According to ωB97M-V/SMD//B3LYP-D4 with no outer waters, the aqueous [Ni(NO2)(H2O)4]⁺ ion (distorted octahedral, triplet, ligand bound by 2 O; ligand, in any protonation state: nitrite) has a Ni–O(ligand) Wiberg bond index of 0.19, a minimum Ni–water Wiberg bond order of 0.16 and a max. WBI(Ni–OH2) of 0.17.